First-principles data

formula; space group; system; method; result
4H-SiC; P63mc; F on C's site next to a vacancy of Si, 4H polytype, charge -2, C1 but nearly Cs symmetry; RPBE at r2SCAN's lattice; bond length r(F–Si) in the defect centre 1.656 angstrom
Si(100)-(2×1):H,NH2 with one of each on every dimer and all NH2 along the same edge of the row; -; "F atom (bonded to Si; 1.6 Å above the adsorbate-free surface's top heavy atom) of intact adsorbed SiF4, coverage 0.85 per nm²"; r2SCAN+rVV10; F–Si bond length 1.61 angstrom